DFT results

r²SCAN gives silver tricyanomethanide (Ima2) a volume per atom of 16.0 A^3/atom.

r²SCAN gives La3HfAs5 (P6_3/mcm) a ρ_calc of 7.41 g/cm³, an energy relative to the most stable decomposition products of 40 meV atom⁻¹, a cohesion energy of 5.08 eV/atom and a total DOS at the Fermi energy of 0.22 per eV per atom.

PBE predicts that Sc3Ti3Al2Ge2 (P4mm) has a ρ_calc of 4.34 g/cm³, an energy relative to the most stable decomposition products of 37 meV atom⁻¹, a cohesion energy of 4.83 eV/atom and a total DOS at the Fermi energy of 0.84 per eV per atom.

r²SCAN predicts that TlMn4AsS3 (Amm2) has a largest atomic magnetic moment of 3.89 μ_B, a Js of 0.00 T and an energy of the lowest non-ferromagnetic order relative to the ferromagnetic state of -488 meV per magnetic atom.

r2SCAN+U gives Cs2CuMnF6 (I4/mmm) a volume per atom of 16.4 A^3/atom.

r²SCAN predicts that barium peroxide (P6_3/mmc) has a ΔHf of -2.02 eV/atom. When BaO2 (tetragonal, I4/mmm) is measured, the formation enthalpy is -630 kJ/mol (298 K).

r2SCAN+U gives Ca2Cr5O10 (P-1) a ρ_calc of 4.10 g/cm³.

r2SCAN+U predicts that Li3CoO2(O2)2 (R-3m) has a ΔHf of -1.32 eV/atom.